Crystal & Symmetry & Method & Formation energy [eV per atom] \\
\hline
Ti2RuNi2Al5 & P4/mmm & PBEsol & -0.56 \\